Simulation summary

MgTiCdGa (space group No. 47), -1% biaxial strain parallel to (010) by LDA+SOC => theoretical energy gap 0.0 eV